DFT results

1. rhombohedral Ge1 Sc2 Te4 [R-3m]: r2SCAN, averaged at 300 K, over all directions average hole effective mass 0.45 m_0
2. Fe2Rh5Si [P4/mmm]: r²SCAN incompressibility 208 GPa
3. PtSnS [P213]: full matrix elements in PBEsol, on HSE06's bands hole mobility μh (full matrix elements) 320 cm²/(V s)
4. rhombohedral F6 In1 Sc1 [R-3]: r2SCAN+rVV10 mean atomic volume 14 Å³ per atom
5. HgPd4Te3 [Imm2]: r²SCAN magnetic moment 0.0 Bohr magnetons per atom
6. orthorhombic Al1 Pt1 Sc1 [Pnma]: r²SCAN D_calc 8.47 g/cc, energy above the lowest-energy combination of other phases -94 meV/atom, E_coh per atom 5.67 eV per atom, Fermi-level density of states 0.43 per eV per atom
7. monoclinic Ca3 Fe1 Mo1 O7 [Cm]: r2SCAN+U shear modulus 53 GPa, tensile modulus 140 GPa
8. Cu2BeGeS4 [I-42m]: ensemble Monte Carlo (on r2SCAN's valleys corrected by HSE06) electron drift velocity reduction from E_peak to 2E_peak 8 %, electron peak velocity v_peak 0.97 10⁷ cm/s, field E at which electron vd reaches 90% of v_max 99 kV/cm, longitudinal electron mobility (∥ E, Monte Carlo) 240 cm²/(V s), electron ⟨E⟩ at 100 kV/cm 0.079 eV, average electron velocity over the first 50 nm at 100 kV/cm 0.86 10⁷ cm/s